SrMg$_{2}$InSn(100) slab in #107, film 4.7 angstroms in thickness; DFT (PBEsol); D(E) averaged from about 0.2 eV below to about 0.2 eV above E$_{F}$ 0.524 states/eV per atom
Hf$_{4}$GaSnN$_{2}$(11$\bar{2}$0) slab in #187, film 6.4 angstroms in thickness; HSE12s; D(E) averaged from about 0.2 eV below to about 0.2 eV above E$_{F}$ 0.424 states/eV per atom
TaPtZn$_{2}$(110) slab in #99, film 8.0 angstroms in thickness; HSE03+SOC; D(E) averaged from about 0.2 eV below to about 0.2 eV above E$_{F}$ 0.439 states/eV per atom
Zr2Sn in I4/mcm, (101) surface, 8.7 Å film; HISS; D(E) averaged from about 0.2 eV below to about 0.2 eV above E$_{F}$ 0.488 states/eV per atom